First-principles data

At the LC-ωPBE-D3(BJ)/SMD//B3LYP-D4 with no outer waters and a literature proton hydration energy level, the dissociation of aqueous [Ru(C3H3O4)(H2O)4]²⁺ into [Ru(C3H2O4)(H2O)4]⁺ and H⁺ (ligand, in any protonation state: malonate) (remark: the same calculation in ωB97M-V/SMD missed its lab check; the method's mean absolute error on like measurements is 4.1 log units) shows a negative base-10 logarithm of the acid dissociation constant at 25 °C of -3.0.